First-principles data

GGA-PBEsol gives a Ni dopant on a Pt site in Fe-Pt compound Fe3Pt [Pm-3n, cubic] (site fraction 1/8) a DOS within ~0.4 eV of E_F of 0.907 states/eV per atom, a spin polarization ratio near the Fermi energy of -42.57 %, a cell spin magnetic moment of 67.69 μ_B and a highest spin moment of any atom of 2.708 μ_B.